Calculated properties

(cyclopentadienyl)trimethoxohafnium adsorbed on a full inhibitor layer of aniline (bound by aniline → C6H6N* + ½ H2; 2.0 per nm²), less one molecule per cell, on bare W(110) (1.48 nm² cell) was studied in r2SCAN+rVV10, where its shortest distance from the molecule's O to the surface's W equals 2.05 Å, its shortest distance from the molecule's Hf to the surface's W equals 2.72 Å, its height of the precursor's Hf above the undisturbed layer's top heavy atom equals 0.1 Å and its net Bader charge of the adsorbed molecule equals -0.66 e.